Calculated properties

The (010) surface of TaNb2Mo3 (space group Amm2) (8.0 Å film) was studied in GGA-PBEsol, where its WF equals 3.91 eV. Within GGA-PBEsol, the (001) surface of Rh2Zn (space group I4/mmm) (10.9 Å film) is found to have a WF of 5.23 eV. Within GGA-PBEsol, PtAuAg10 intermetallic (space group Cm) is found to have a mass per unit volume of 12.31 g cm⁻³, an average distance from each atom to its closest neighbor of 2.837 angstrom, an a of 5.687 angstrom, a length of lattice vector b of 9.383 angstrom, a unit-cell edge length c of 7.573 angstrom and an interaxial angle β in the conventional cell of 100.8 degrees. A neutral N monovacancy (next to 4 Ta) in magnesium tantalum nitride MgTa2N4 (space group Cmcm) (42-atom simulation cell, with respect to the elemental phases) was studied in GGA-PBEsol, where its defect formation enthalpy ΔHf equals 2.22 eV. The (100) surface plane of indium bismuth telluride InBi3Te4 (space group I4/mmm) (film 16.0 angstroms in thickness) was studied in r²SCAN+D4 (remark: doubtful), where its density of states within about 0.2 eV of the Fermi energy equals 0.470 states/eV per atom. Zr3NbTe8 (space group R-3m) was studied in r²SCAN+D3(BJ), where its atomic volume equals 30.6 Å³ per atom. Within HSE12s, the (100) surface of Pt4Pd3Sb (space group I4/mmm) (6.0 Å film) is found to have a calculated E_gap of 0.00 eV. Within r²SCAN, Sb on a lattice site in hcp Ag (space group P6_3/mmc) (2.08% Sb doping) is found to have an a of 2.908 angstrom, a unit-cell edge length c of 4.773 angstrom, a mean dopant–neighbour distance over the 12 closest atoms of 2.962 angstrom and a volume change per atom of 0.804 %. Within mBEEF, Ti2TaCo intermetallic (space group P4/mmm) is found to have a density of states within about 0.4 eV of the Fermi energy of 0.990 states/eV per atom. Pd2Pt5Au3Ag intermetallic (space group Cm) was studied in PET-OMat-S (machine-learned potential), where its G_Hill equals 36.80 GPa, its VRH Young's modulus equals 103.2 GPa, its highest zone-center phonon frequency of the computed cell equals 172.2 1/cm, its ΔE_mix vs. C2/m Pd2Au8Ag and C2/m Pd2Pt8Ag equals 50.14 meV atom⁻¹, its Poisson's ratio (Hill) equals 0.402 and its longitudinal wave velocity of the polycrystalline aggregate equals 3.589 km s⁻¹. Within SevenNet-0 (machine-learned potential), In3Hg2Li3Se3S5 (space group P1) is found to have a polycrystalline transverse sound velocity of 1.698 km s⁻¹ and a Debye characteristic temperature from elastic data of 192.2 K. Within HSE, Sr5Au2Ga intermetallic (space group Fmmm) is found to have a density of states within about 0.4 eV of the Fermi energy of 0.610 states/eV per atom. Within r²SCAN+rVV10, Al-site Ge (site 2 of 2) in ordered CoGa0.25Al0.75 (space group Pmmm) (on 1 of 12 sublattice sites) is found to have a substitution energy of 1.20 eV. Within HSEsol, the (110) surface plane of SrCaSn intermetallic (space group F-43m) (film 16.3 angstroms in thickness) is found to have a calculated direct gap Eg,dir of 0.849 eV. Within rVV10, YGaI4 (space group C2/m) is found to have a calculated E_gap of 1.17 eV. Si-site Se in tetragonal SiS2 (space group I-42d) (on 1 of 8 sublattice sites) was studied in r²SCAN, where its calculated width of the largest electronic gap close to EF equals 1.041 eV and its calculated gap between the highest occupied and lowest unoccupied levels equals 1.004 eV. Within LDA, the (100) surface of CaCo2P2 (space group P4/nmm) (3.8 Å film) is found to have a net magnetic moment μ of 0.16 μB per atom. A neutral As monovacancy (next to 4 Ga) in Ga2InAsSb2 (space group Pm) (24-atom supercell) was studied in HSE, where its calculated gap between the highest occupied and lowest unoccupied levels equals 0.000 eV. MnAu5In intermetallic (space group P4/mmm) was studied in PBEsol+DMFT, where its maximum long-time d-shell magnetic moment in the paramagnetic phase equals 3.932 μ_B and its largest instantaneous d-shell moment m_inst equals 4.003 μ_B. A neutral H interstitial in ordered Ba0.5Sr0.5Mg2 (space group F-43m) (24-atom simulation cell, with respect to the elemental phases) was studied in MACE-MPA-0 (machine-learned potential), where its defect formation enthalpy ΔHf equals -0.50 eV. the scandium cobalt antimonide ScCo4Sb2 (space group P4_2/mnm) was studied in r²SCAN, where its density of states within about 0.4 eV of the Fermi energy equals 0.648 states/eV per atom, its electron spin polarization in an energy window around EF equals -52.73 % and its maximum local spin moment equals 1.641 μ_B. A neutral Zr monovacancy in ordered Hf0.5Zr0.5As0.5P0.5 (space group P-3m1) (32-atom supercell) was studied in HSE, where its density of states within about 0.4 eV of the Fermi energy equals 0.307 states/eV per atom. Sb-site Si (next to 6 Te) in ordered Sb2S1.5Se0.5Te (space group Cm) (on 1 of 12 sublattice sites) was studied in optB88-vdW, where its substitution energy equals 0.68 eV. Within GGA-PBEsol, the (11-20) surface of YCuSi (space group P-6m2) (8.1 Å film) is found to have a surface energy γ of 1.80 J m-2. The (110) surface plane of W4Mo3 intermetallic (space group C2/m) (film 4.3 angstroms in thickness) was studied in GGA-PBEsol, where its surface energy γ equals 3.54 J m-2. Within LDA, Sn substituting for Al in NiAs-type AlP (space group P63/mmc) (1 in 36) (remark: doubtful: it includes the strain energy of another functional's geometry) is found to have a substitution energy of 1.55 eV. The (11-20) surface of Tl3AsSe3 (space group R3m) (9.8 Å film) was studied in r²SCAN, where its calculated E_gap equals 1.49 eV. As measured, bulk Tl3AsSe3 (R3m) has a band gap of 1.3 eV. TiAuAl intermetallic (space group F-43m) was studied in HISS, where its calculated E_gap equals 1.13 eV. A neutral In monovacancy in Al5InPAs5 (space group P3m1) (48-atom supercell) was studied in GGA-PBEsol, where its M_tot per cell equals 0.945 μ_B and its maximum local spin moment equals 0.308 μ_B. Within HSE, the (100) surface plane of Nb2Mo intermetallic (space group I4/mmm) (film 8.0 angstroms in thickness) (remark: doubtful: it includes the strain energy of another functional's geometry) is found to have a surface energy γ of 2.98 J m-2. ordered CdS0.4Se0.6(11-20) (space group R3m) (film 8.5 angstroms in thickness) was studied in MS2, where its electron affinity (EA) equals 4.18 eV. A neutral C interstitial in Zr4NbN5 (space group R-3m) (30-atom cell, from the pure elements) was studied in SevenNet-l3i5 (machine-learned potential), where its defect formation enthalpy ΔHf equals 2.97 eV.